With GGA-PBEsol, we obtain for hafnium titanate (HfTiO₄) in P2/c a lattice constant a of 5.462 Å, a lattice constant b of 5.475 Å, a lattice parameter c of 5.738 Å and a β angle of the conventional unit cell of 118.1 deg. Calculations on the (100) surface of Bi2Pd in I4/mmm (6.7 Å film) with GGA-PBE yield a work function φ of 4.2 eV. Calculations on a neutral P vacancy defect (VP) in Ga₄PAs₃ in R3m (32-atom supercell, referenced to the pure elements) with GGA-PBE (remark: doubtful) yield a defect formation energy of 2.9 eV. Calculations on the (001) surface plane of yttrium niobate (YNbO₄) in P2₁ (5.3 Å thick film) with GGA-PBE yield a computed band gap E_g of 2.4 eV. Experiment gives bulk YNbO4 (C2/c) a band gap of 4.1 eV. With r2SCAN+D3(BJ)-ATM, we obtain for In at the Si position (InSi) in 3C-silicon carbide in F4̄3m (site fraction 1/27) a ΔE_sub of 4.6 eV. Calculations on a GaInNAs(112̄0) slab in P3m1 (5.6 Å thick film) with GGA-PBE yield a mean distance to the closest neighbouring atom of 2.172 Å, a film thickness measured between the outermost atomic centers of 4.786 Å and a minimum atomic pair distance r_min of 1.913 Å. Calculations on Cu₃Ni₄Co₃ in P3m1 with EAM (force field) yield an arithmetic mean of the Voigt and Reuss shear moduli of 65.87 GPa, an E_VRH of 172.3 GPa, a c11 of 261.3 GPa, a c12 of 126.6 GPa, a c13 of 75.89 GPa and a c33 of 267.8 GPa. With optB88-vdW, we obtain for Au₅Ag₃ in I4/mmm an average DOS within approximately ±0.4 eV of the Fermi level of 0.257 states/eV per atom. Calculations on N substituting for C (next to 3 In and 1 Nb) in InNbC2 in P63mc (1 in 16) with GGA-PBEsol yield a lattice constant a of 3.518 Å, a lattice parameter c of 11.29 Å, a mean dopant-site bond length (CN = 4) of 2.146 Å and a ΔV/V (per-atom volumes) of -0.566 %. With GGA-PBE, we obtain for a two-dimensional crystal of In₂SSe (remark: doubtful) a CBM depth below vacuum of 4.7 eV. With GGA-PBEsol, we obtain for HfTiSi2Ge2 in P2 an average DOS within approximately ±0.4 eV of the Fermi level of 0.339 states/eV per atom. With GGA-PBEsol, we obtain for a two-dimensional crystal of Sb₃GaSeS₃Te₂ a mixing energy relative to isostructural Sb₃GaSe₄Te₂ and Sb₃GaS₄Te₂ sheets of 10.96 meV per atom. With GGA-PBE, we obtain for Ga₂InAu₃Sb₂ in Pmm2 a mean Ga–neighbor distance (4 nearest neighbors) of 2.665 Å. With LDA, we obtain for a two-dimensional crystal of ZrHf₂S₂Se₄ in Cm (1 monolayer) (remark: doubtful: it includes the strain energy of another functional's geometry) a formation energy per atom of -1.4 eV per atom. Calculations on In₄Sc₈Y₄CN₁₅ in Fmm2 with GGA-PBE (remark: doubtful) yield a maximum atom-resolved spin moment of 0.140 μB. Calculations on SiGeO4 in Cmmm with PBE0@PBE yield a computed largest gap near E_F of 5.402 eV and a computed gap between the highest occupied and lowest unoccupied levels of 5.402 eV.